Computed values

crystal  space group  system  functional  electronic permittivity, as AMSET was given it
monoclinic silicon telluride  Cm  temperature: 600, bands: hse06, carriers: electrons, doping: 19  perturbation theory (r2SCAN)  6.5
orthorhombic LaAsS  Pnma  temperature: 900, bands: hse06, carriers: electrons, doping: 19  perturbation theory (r2SCAN)  11.3